Calculated properties

CrNb3C4 [Pm-3m, #221], -1% biaxial strain in the (001) plane by LAK -> theoretical electronic band gap 0.00 eV
Ti3N4 [C2/m, #12] by MS2 -> theoretical electronic band gap 0.53 eV; vs observed: Ti3N4 (phase not stated): optical gap = 0.93 eV
CoNbTi4 [P4/mmm, #123] by HSEsol -> DOS near E_F (about ±0.2 eV) 0.776 states/eV per atom, spin polarization P close to the Fermi level -0.30 %, maximum local spin moment 1.529 μ_B
BiYSe2F2 [Pm, #6] by r2SCAN+D3(BJ) -> calculated density 6.751 g/cm3, average distance from each atom to its closest neighbor 2.429 Å, average bond length from Bi to its 3 closest atoms 2.580 Å, average bond length from Y to its 3 closest atoms 2.217 Å